Calculated properties

- YW2Si2C in P4/mmm: r2SCAN number of electrons in occupied 2p states per C atom 3.3, band center ε_2p − E_F of occupied C states -4.89 eV
- Mo₂Ta in I4/mmm, #139: r2SCAN product of resistivity and electron mean free path along the least favourable axis 11.4 ×10⁻¹⁶ Ω m²
- Ga₂CaSb₂ in R3̄m, #166: r2SCAN+rVV10 product of resistivity and electron mean free path along the least favourable axis 299 ×10⁻¹⁶ Ω m²
- LaRh2Ge2 in P4/nmm: r2SCAN ratio of absorption cross-section to particle volume for a small sphere suspended in water at wavelengths of 400 to 700 nm 20 μm²/μm³, ratio of absorption cross-section to particle volume for a small sphere suspended in water at wavelengths of 700 to 1350 nm 6.1 μm²/μm³
- CdSb₂H₄F₁₆ in P1̄, #2: r2SCAN+rVV10 average atomic basin volume of cadmium from Bader analysis 14.3 Å³, average atomic basin volume of antimony from Bader analysis 8.2 Å³, average atomic basin volume of hydrogen from Bader analysis 0.9 Å³, average atomic basin volume of fluorine from Bader analysis 15.1 Å³
- Na2Mn2Cl3F3 in R32: r2SCAN+U hole effective mass in the ab plane 11 m0, m_h* (∥ c) 6.8 m0
- Nb2Mo8Ga in C2/m: r2SCAN interband ε_2 at 3 eV 25, interband ε_2 at 5 eV 17
- Lu3BiO3 in C2/m: r2SCAN shifted to the HSE06 gap+SOC theoretical offset of the absorption onset above the band gap 0.50 eV, threshold energy for direct absorption of 10 per micrometer 1.50 eV, 589 nm absorption coefficient due to k-conserving transitions 12 per μm, limiting efficiency of a 0.5-micrometre-thick solar cell based on the direct absorption spectrum 10.1 %
- In₆RhNiBa₂ in R3̄m, #166: r2SCAN average atomic basin volume of barium from Bader analysis 29.6 Å³, average atomic basin volume of nickel from Bader analysis 17.4 Å³, average atomic basin volume of rhodium from Bader analysis 23.1 Å³, average atomic basin volume of indium from Bader analysis 28.0 Å³
- AuCaSrBa₂ in P4/mmm, #123: r2SCAN product of resistivity and electron mean free path along the least favourable axis 40.9 ×10⁻¹⁶ Ω m²
- Ga₃CaSr in Cmcm, #63: r2SCAN absolute value of eQV_zz/h at the calcium nucleus 0.789 MHz, max. NQR freq. (Ca) 0.167 MHz
- Mo₂La₃N₆ in I4/mmm, #139: r2SCAN average volume per atom 14.6 Å^3/atom